Formula  Theory  Remark  Adatom–N bond length (shortest) at the lowest-barrier diffusion transition state [angstrom]  Δz from the clean surface's topmost atom, at the saddle point of the hop with the lowest activation energy [angstrom]  q_Bader at the saddle point of the easiest hop [e]  Absolute Hirshfeld spin moment of the adatom at the saddle point of the easiest hop [μB]
lone palladium adatom on otherwise adsorbate-free β-Mo₂N(001)  rev-vdW-DF2  -  2.11  1.82  -0.20  0.00
lone yttrium adatom on otherwise adsorbate-free β-Si₃N₄(0001)  r2SCAN+rVV10  the surface is metastable, as it has a lower form  2.05  1.46  1.65  0.14
Na monomer on bare GaN(10-10)  r2SCAN+rVV10  may depend on the cell and k-mesh  2.44  1.82  0.84  0.11